Computed values

compound; space group; method; magnetic moment [μB/atom]
ZnNa2SiS4; Pc; r²SCAN+rVV10; 0.00
Bi2In2RbCs5As2; C2; r²SCAN+rVV10; 0.00